First-principles data

r2SCAN+rVV10 predicts that the reaction triazole → C2H2N3* + H* (by C-H scission; triazole = 1,2,4-triazole) on bare Ru(0001) surface (1.01 nm² supercell) (remark: not checked against measurements) has a reaction energy to the adsorbed products relative to the separated reactants (annealed surface) of -2.35 eV.
RPBE//rev-vdW-DF2 predicts that HBr_ads → Br_ads + H_ads on the (111) surface of molybdenum (remark: not checked against measurements) has a surface reaction energy ΔE, each adsorbate in its own cell of -2.36 eV.